DFT results

We ran PBEsol on r2SCAN geometries on an extra Sn atom in hydrogenated amorphous silicon carbide (SiC:H) with 42% H (lowest-energy site per supercell, averaged over supercells) (remark: not checked against measurements; the glass is a bond-switching model) and found that its (+1/+2) level relative to the valence band maximum is 0.01 eV and its (0/+1) level relative to the valence band maximum is 0.12 eV.
When Li on Pb's site in galena (PbS) (space group Fm-3m) is calculated with HSE06 + a hydrogenic model with r2SCAN's band mass (remark: spin-orbit coupling matters here, and is left out; this method missed its lab check), the (-1/0) level relative to the valence band maximum is 0.00 eV and the (-1/0) level's depth below the conduction band minimum is 0.80 eV.
We ran HSE06 on the Sc_Hf-Si_Hf complex in monoclinic HfO2 (space group No. 14) (ground-state structure at each charge state q) (remark: not checked against measurements) and found that its (-2/-1) level relative to the valence band maximum is 4.84 eV, its d(ET − EV)/dp, -1/-2 level is 26 meV/GPa and its shift per unit pressure of the (-1/-2) trap depth measured from the conduction band edge, EC − ET is -26 meV/GPa.
We ran r2SCAN on N on O's site next to Zn on Ga's site in InGaZnO4 (space group P2/m) (with its cations ordered, on the O site with 2 Ga + 2 Zn neighbours at a mean 1.99 Å, net spin 2 μB at charge +2 and 1 μB at charge +1, in a metastable form at charge +2) (remark: one charge is never the lowest (negative U); this method missed its lab check) and found that its (+1/+2) level relative to the valence band maximum is 0.22 eV and its (+1/+2) level's depth below the conduction band minimum is 1.58 eV.